Calculated properties

r2SCAN+rVV10 run on ZnIn2SnSb4 (I-42m), (001) surface, ending in half a plane of In over 2 Sb, from the bulk band edges finished: electron affinity χ = 4.2 eV
r2SCAN+rVV10 with HSE06 band edges run on V2O3(SeO3)2 (P21/c), W on V's site, site 4e at 0.04 0.17 0.43, in the growth that favours it most finished: formation energy at the VBM for charge state +1 = -1.79 eV, formation energy at the VBM for charge state 0 = 0.62 eV
hybrid DFT (HSE06) run on IrSbAs (No. 14), Sn_As finished: trap level E_t − E_v (0/-) = 0.00 eV, trap depth E_c − E_t (0/-) = 1.27 eV
DFT (r2SCAN) run on monoclinic zirconium dioxide (No. 14), (C_O + Ge_Zr) complex finished: pair binding energy (positive if bound) for C_O^•• + Ge_Zr^× -> (C_O-Ge_Zr)^•• = 2.72 eV, pair binding energy (positive if bound) for C_O′′ + Ge_Zr^× -> (C_O-Ge_Zr)′′ = 1.37 eV